beta-gallia (C2/m), point defect Fᵢ, charge state -1, free-carrier scattering neglected, defect concentration 1 × 10²⁰ cm⁻³ | PBEsol (partly with r2SCAN force constants) + T-matrix and Boltzmann transport (remark: the same calculation in r2SCAN missed its lab check on dopants that give free carriers; the defect's scattering is probably a little low; the longest shear waves are probably too slow) | mean phonon-defect scattering rate from the force-constant change alone (1 THz) 0.29 ns⁻¹
V_O near the SiO₂/Si₃N₄ interface, 2.7 Å deep in the a-SiO₂ layer measured from interface 1, bonded to 2 Si | HSE06 (remark: one site in one model; this method missed its lab check) | isotropic Si-29 hyperfine coupling of the atom with the most spin (charge state +1) -1149.4 MHz
low-density non-crystalline InGaZnO₄ (mass density 5.53 g/cm³), Zn atom (bonded to 4 O; 4.00 Å from the defect) at an O vacancy holding one H (charge +1; as H on metal; the missing O was bonded to 1 In, 1 Ga and 1 Zn; nearest metals Ga at 1.7 Å, Zn at 2.0 Å, In at 2.3 Å, Ga at 2.8 Å and Ga at 3.3 Å) | LAK on r2SCAN geometries (remark: such values missed their lab check; a learned potential made the glass; includes a lasting rearrangement of the glass) | quadrupole coupling C_Q of ⁶⁷Zn 40.7 MHz
one In atom on suspended single-layer h-BN with a 21.8° tilt GB made of 5-7 rings, B-B bonded | RPBE on r2SCAN+rVV10 geometries (remark: not checked against measurements) | barrier to pass through the sheet from where it lands (from above) 6.83 eV | barrier to pass through the sheet from where it lands (from below) 6.63 eV
Si(111) capped by a monolayer of F, one on each topmost Si, etch step (*Si)3Si• + SF6(g) → (*Si)3SiF + SF5(g) (the dangling bond taking F from SF6), cell area 1.15 nm² | transition-state theory on r2SCAN+rVV10 (remark: this method missed its lab check on barriers; semilocal DFT tends to lower or remove radicals' barriers) | log10 of the rate of crossing the barrier in s⁻¹ (from the gas at 1 Torr, per free site, 25 °C) -0.6 | log10 of the rate of crossing the barrier in s⁻¹ (from the gas at 1 Torr, per free site, 250 °C) 1.2 | log10 of the rate of crossing the barrier in s⁻¹ (from the gas at 1 Torr, per free site, 600 °C) 2.4 | log10 of the rate constant of crossing the barrier in s⁻¹ (from the adsorbed state, 25 °C) 6.7 | log10 of the rate constant of crossing the barrier in s⁻¹ (from the adsorbed state, 250 °C) 9.6
hydroxylated anatase TiO₂(001) surface with a terminal OH density of 4.7 nm⁻², reaction O-H* + AlMe3 → O-AlMe2* + CH4 (first ligand exchange), surface supercell of 1.28 nm² | r2SCAN+rVV10 (remark: this method missed its lab check on barriers; other bonds change too) | reverse barrier (from the adsorbed products) 1.29 eV
bare Ru(0001), (diisopropylamino)silane adsorbed on a full inhibitor layer of butanethiol (bound by BuSH → C4H9S* + ½ H2; 5.7 per nm²), 1.57 nm² cell | rev-vdW-DF2//r2SCAN+rVV10 (remark: not checked against measurements) | molecular adsorption energy (negative if bound) -0.33 eV
monoclinic hafnium dioxide (P2₁/c), point defect As_Hf, net spin moment: 1 μB for charge 0, 0 μB for charge -1 | r2SCAN (remark: one charge is never the lowest (negative U); such values missed their lab check) | emission width at 0 K (electron capture at charge 0) 0.57 eV
outward diffusion of H at the Ru/Si-terminated CsCl-type RuSi(110) surface, 1.4 H nm⁻², initial state: lowest-energy site 2.15–4.3 Å deep, final state: lowest-energy site ≤ 2.15 Å deep | RPBE on rescaled rev-vdW-DF2 geometries (remark: not checked against measurements) | overall barrier (without zero-point energy) 0.17 eV
quartz (silicon dioxide) (P3₂21), nearest-neighbor P_Si–As_Si pair, charge -1, spin 1/2, about C1 symmetry, nucleus: O with 1 Si at 1.57 Å and 1 As at 1.93 Å, 1.93 Å from the atom with the most spin | DD-PBE0 on HSE06 geometries (remark: this charge is never the stable one) | isotropic ¹⁷O hyperfine coupling a -19.6 MHz | axial ¹⁷O hyperfine coupling b (A∥ = a + 2b) -9.25 MHz | quadrupole coupling eQVzz/h of ¹⁷O -3.38 MHz | net spin on the atom (in its Voronoi cell) 0.063 electrons
monoclinic zirconium oxide, point defect W_Zr, ground-state configuration in each charge state | r2SCAN (remark: the supercell may bias an open shell's anisotropy; not checked against measurements) | slope of the formation energy with tensile biaxial strain in the (001) plane (charge 0) 49 meV/% | slope of the formation energy with tensile strain under uniaxial stress along [100] (charge 0) 8 meV/%
pristine amorphous Al₂O₃ surface, reaction Al* + 3 CF3COOH(g) → Al vacancy holding 3 H + Al(CF3COO)3(g) at a top Al atom (originally bonded to 3 O), cell area 1.11 nm² | rev-vdW-DF2//r2SCAN+rVV10 (remark: r2SCAN+rVV10 missed its lab check on which materials etch; one patch of a glass that a learned potential made) | overall reaction energy per atom removed -2.48 eV
W at the coincidence boundary between Mo (110) and Ru (0001), solute coverage 1 atom per 1.05 nm², 15:16 coincidence cell, 24.7° rotation, Ru strained 3% and 0.9% | r2SCAN (remark: not checked against measurements; an idealized interface, with no sites tried inside the Ru) | free-surface segregation energy from a substitutional site in bulk Mo (negative if bound) (solute on the Ru fracture surface) 1.48 eV
gas-phase dissociation SiI(NMe2)⁺ → SiI + NMe2⁺ | ωB97M-V//ωB97X-D3(BJ) (remark: not checked against measurements; a ground state's spin is unsure; the ion is taken intact, though it has a lower isomer) | dissociation energy at 0 K 4.49 eV
Te on Se's site in free-standing monolayer 2H-MoSe2 | r2SCAN+rVV10 (remark: not checked against measurements) | formation energy when neutral (from solid Te and solid Se) 0.75 eV
the gas-phase protolysis SiH2Cl2 + CH3OH → SiH2ClOCH3 + HCl | ωB97M-V//ωB97X-D3(BJ) (remark: this method missed its lab check on activation energies; part of the path wasn't followed, so the barrier may be higher) | activation enthalpy at 298 K (from separated reactants, singlet path) 34.7 kJ/mol